Computed values

At the rev-vdW-DF2 level, an ordered monolayer of the phosphonic acid C10H6F17O3P (R-PO(OH)2 → RPO3* + H2, R = 1H,1H,2H,2H-perfluorodecyl) on bare Mo(110) surface (grafting density 2.38 molecules/nm², 1 per simulation cell) shows a total number of gauche linkages in the tails of 0 per cell, an avg. no. of bonds to substrate of 5 per molecule and a mean d(O_mol–Mo_surf) of 2.24 angstrom.

According to rev-vdW-DF2, an ordered monolayer of the phosphonic acid C8H19O3P (R-PO(OH)2 → RPO3* + H2, R = octyl) on bare Cu(100) surface (grafting density 4.51 molecules/nm², 2 per simulation cell) has a total number of gauche linkages in the tails of 0 per cell, an avg. no. of bonds to substrate of 4 per molecule and a mean d(O_mol–Cu_surf) of 1.97 angstrom.